## SnIn2NiTe (P4/mmm, tetragonal)
r2SCAN+rVV10 results
colour CIELAB (L*): 83
colour CIELAB (a*): -2
colour CIELAB (b*): 1
colour CIELAB (C*): 2

## Cu3Ag5 (P4mm)
r2SCAN results
colour CIELAB (L*): 91
colour CIELAB (a*): 3
colour CIELAB (b*): 16
colour CIELAB (C*): 16

## RuSc2Y (Immm, orthorhombic)
r2SCAN results
colour CIELAB (L*): 75
colour CIELAB (a*): -4
colour CIELAB (b*): -1
colour CIELAB (C*): 4

## Al8MoHf3 (R3m, rhombohedral)
r2SCAN results
colour CIELAB (L*): 79
colour CIELAB (a*): 0.00
colour CIELAB (b*): 0.00
colour CIELAB (C*): 1

## Ga2IrLa6 (Amm2, orthorhombic)
r2SCAN results
colour CIELAB (L*): 81
colour CIELAB (a*): 0.00
colour CIELAB (b*): 5
colour CIELAB (C*): 5

## Zn2AuZr (F-43m, cubic)
r2SCAN results
colour CIELAB (L*): 74
colour CIELAB (a*): 5
colour CIELAB (b*): 0.00
colour CIELAB (C*): 5

## Pd9Nb2Sc (I4/mmm, tetragonal)
r2SCAN results
colour CIELAB (L*): 80
colour CIELAB (a*): -1
colour CIELAB (b*): -2
colour CIELAB (C*): 2

## Ir7Y4Ge6 (Im-3m, cubic)
r2SCAN results
colour CIELAB (L*): 77
colour CIELAB (a*): -5
colour CIELAB (b*): 1
colour CIELAB (C*): 5